Calculated properties

Compound, Space group, Case, Method, Remark, ΔVm for basal-plane hops [Å³], "Vineyard prefactor of the jump rate, basal-plane hop [THz]", Absolute value of the imaginary vibrational frequency at the transition state for diffusion within the basal plane [THz]
MoSi2, I4/mmm, Si vacancy, DFT (r2SCAN), not checked against measurements, 1.6, 8.6, 3.3